Simulation summary

We ran LAK on r2SCAN geometries on an In atom (bonded to 6 O at 2.06 to 2.57 Å) in amorphous oxide with a metal composition of In:Ga:Zn = 3:1:2 (undefected host, quenched structure no. 7) (remark: such values missed their lab check, which had only other elements; a learned potential made the glass) and found that its QCC C_Q for In-115 is -345 MHz. We ran LAK on r2SCAN geometries on an In atom (bonded to 5 O; 3.52 Å from the defect) at an O vacancy (charge +2; the missing O was bonded to 3 In and 1 Zn; nearest metals In at 2.5 Å, In at 2.5 Å, In at 2.6 Å, Zn at 2.7 Å and In at 3.3 Å) in amorphous oxide with a metal composition of In:Ga:Zn = 10:1:1 (remark: such values missed their lab check, which had only other elements; a learned potential made the glass) and found that its QCC C_Q for In-115 is -128 MHz.